Calculations on a single Hf atom adsorbed on the pristine β-Si₃N₄(0001) surface with r2SCAN+rVV10 (remark: this method missed its lab check on metal adatoms; a lower site may have been missed; the surface is metastable, as it has a lower form; one such structure, met by chance) yield an adsorption energy from the free atom, once it has entered or rearranged the surface of -9.876 eV.